First-principles data

formula & space group & case & theory & remark & conduction-band effective mass [mₑ] \\
\hline
Ca$_{2}$Sr$_{2}$S$_{3}$O & Imm2, No. 44 & - & LMBJ & - & 0.54 \\
TaNaOCl$_{4}$ & C2/m, No. 12 & atomically thin sheet, 2-layer & optB88-vdW & doubtful: the cells may differ in a second way, such as a distortion that only some of them made, so their differences needn't come from the stated change & 1.01 \\
Ag$_{3}$PS$_{3}$ & R3c, No. 161 & - & r2SCAN & - & 0.47 \\
Sr$_{2}$Sb$_{2}$O$_{2}$Se$_{3}$ & C2/m, No. 12 & - & PBEsol & - & 0.29 \\
Li2BrI & I-42d & - & PBEsol & - & 0.36 \\
BiNbO4 & C2/c & - & r2SCAN+D3(BJ)-ATM & - & 1.18 \\
HgCu$_{2}$SiSSe$_{3}$ & Cm, No. 8 & - & LDA & doubtful: the gap is so narrow that the bands may be inverted & 0.06 \\
Mg1 Si1 Te4 Tl2 & #121 & - & TM & - & 0.40 \\
Mg2AgInSe4 & Cm & - & HSE06 & - & 0.16 \\
Sn4PtS3Se7 & Cm & sheet, 1 layer & HSE06 & doubtful & 0.42 \\
Cs3RbMg4P4 & I4mm & - & TPSS & - & 0.42 \\
Pb$_{2}$AgClBr$_{4}$ & C2/m, No. 12 & - & PBEsol & - & 0.37 \\
GaBiO$_{3}$ & Pnma, No. 62 & - & LDA & doubtful & 0.64 \\
GaAgSeS & Pc, No. 7 & - & PBEsol+D3 & - & 0.09 \\
AlHgCdCuSe$_{4}$ & I$\bar{4}$, No. 82 & - & r2SCAN & - & 0.07 \\
PbInClI$_{2}$ & Cmcm, No. 63 & atomically thin sheet, 2-layer & LDA & - & 0.51 \\
SrBa$_{2}$Sb$_{2}$ & P$\bar{3}$m1, No. 164 & - & r2SCAN & - & 0.40 \\
Hf2ZrSnS8 & Pm & sheet, 1 layer & rev-vdW-DF2 & - & 0.32 \\
ordered In$_{0.5}$Al$_{0.5}$Se & P$\bar{1}$, No. 2 & - & WC & - & 0.27 \\
AlGa$_{4}$AsSb$_{4}$ & Cm, No. 8 & - & r2SCAN & - & 0.04 \\
Hg4Mg8TeS7Se4 & P3m1 & - & AM05 & - & 0.12 \\
CaOBr & C2/m, No. 12 & atomically thin sheet, 2-layer & r2SCAN & - & 0.89 \\
Sn$_{3}$HfS$_{4}$Se$_{4}$ & Cm, No. 8 & - & LDA & - & 0.44 \\
AgCuCr$_{2}$SbS$_{6}$ & C2, No. 5 & - & r2SCAN & doubtful & 0.69 \\